DFT-PBEsol run on La3LuS4F4 in Imm2 finished: hole conductivity effective mass (directional harmonic mean) = 0.498 m_0, modulus of rigidity (Hill average) = 43.13 GPa, aggregate Young's modulus Y (VRH) = 112.7 GPa, highest Γ-point phonon frequency of the simulation cell = 393.9 cm-1, E_mix (ref. LaSF and LuSF, both P63/mmc) = 19.52 meV atom⁻¹, ν_VRH = 0.307
DFT-r2SCAN run on RbAu2PTe4 in I222 finished: hole conductivity effective mass (directional harmonic mean) = 0.659 m_0
DFT-r2SCAN run on CsInTe2 in C2 finished: hole conductivity effective mass (directional harmonic mean) = 0.626 m_0, modulus of rigidity (Hill average) = 3.46 GPa, aggregate Young's modulus Y (VRH) = 9.15 GPa, ν_VRH = 0.323, aggregate compressional wave velocity VP = 1.821 km s⁻¹
rSCAN run on KGaH2 in Cmcm (remark: doubtful) finished: hole conductivity effective mass (directional harmonic mean) = 0.297 m_0
DFT-r2SCAN run on AgZnInSe3 in Cm (remark: doubtful) finished: hole conductivity effective mass (directional harmonic mean) = 0.836 m_0
DFT-PBEsol run on SrSnSe2 in Cm (remark: doubtful: the gap is so narrow that the bands may be inverted) finished: hole conductivity effective mass (directional harmonic mean) = 0.128 m_0
DFT-PBEsol run on LiTaIrIn in F-43m finished: hole conductivity effective mass (directional harmonic mean) = 0.317 m_0, modulus of rigidity (Hill average) = 82.40 GPa, aggregate Young's modulus Y (VRH) = 214.4 GPa, elastic modulus C11 = 247.9 GPa, elastic modulus C12 = 145.1 GPa
DFT-r2SCAN run on K2Al2Po3Te in Fmm2 finished: hole conductivity effective mass (directional harmonic mean) = 0.545 m_0, highest Γ-point phonon frequency of the simulation cell = 318.2 cm-1
WC run on Pb2CdSe2Te in P-3m1 finished: hole conductivity effective mass (directional harmonic mean) = 0.599 m_0
DFT-PBEsol run on ordered Ga0.5Al0.5N in P3m1, at 3 GPa finished: hole conductivity effective mass (directional harmonic mean) = 0.696 m_0
DFT-PBEsol run on ordered Ga0.2Al0.8Sb in I-4m2 finished: hole conductivity effective mass (directional harmonic mean) = 0.163 m_0, modulus of rigidity (Hill average) = 29.48 GPa, aggregate Young's modulus Y (VRH) = 74.70 GPa, elastic modulus C11 = 98.45 GPa, elastic modulus C12 = 22.41 GPa
rev-vdW-DF2 run on KCdTlCl6 in P312 (remark: doubtful) finished: hole conductivity effective mass (directional harmonic mean) = 3.197 m_0
WC run on Ba2RuH6 in Fm-3m finished: hole conductivity effective mass (directional harmonic mean) = 4.740 m_0
PBEsol+D3(BJ) run on As4O2Se3S in P1 (remark: doubtful: this method may have relaxed the cell to another structure than the given one) finished: hole conductivity effective mass (directional harmonic mean) = 0.128 m_0
DFT-PBEsol run on Al2Se5 in I4/m (remark: doubtful) finished: hole conductivity effective mass (directional harmonic mean) = 0.693 m_0
PBEsol+D3(BJ) run on ordered Sn0.25Ge0.5Si0.25Se2 in P-4 (remark: doubtful) finished: hole conductivity effective mass (directional harmonic mean) = 0.439 m_0